Computed values

HSE06 ΔSCF on r2SCAN+rVV10 geometries run on (101)-oriented α-cristobalite SiO2 with a single-silanol surface concentration of 4.9 × 10¹⁴ cm⁻², C atom (in C2H7HfO3Zn; bonded to 3 H and C) of the adsorbed product of the step Hf-O-H* + ZnEt2 → Hf-O-ZnEt* + C2H6 (earlier: HfCl4 binds at O-H and loses Cl as HCl, then H2O replaces the grafted group's Cl with OH, releasing HCl (three times)), coverage 0.61 per nm² (remark: not checked against measurements; the product may have lower forms) finished: core-level C 1s binding-energy shift (relative to C bonded to 3 H and C in gaseous ZnEt2) = -0.30 eV